Simulation summary

| formula | space group | method | energy relative to the Cmmm phase [meV/atom] |
|---|---|---|---|
| AgNb | Pm3̄m | PET-OMAD-S (machine-learned potential) | 309.4 |